Computed values

formula	system	functional	remark	standard Gibbs energy change at 25 °C [kJ mol⁻¹]
aqueous conversion of [Ce(C3H6NO2)(H2O)7]²⁺ (capped square antiprismatic, doublet, ligand bound by 1 amine N and 1 carboxyl O) to [Ce(C3H6NO2)(H2O)7]²⁺ (dodecahedral, doublet, ligand bound by 1 carboxyl O)	ligand, in any protonation state: L-alaninate	PBE0-D3(BJ)/SMD//B3LYP-D4 with no outer waters	not checked against measurements	7.5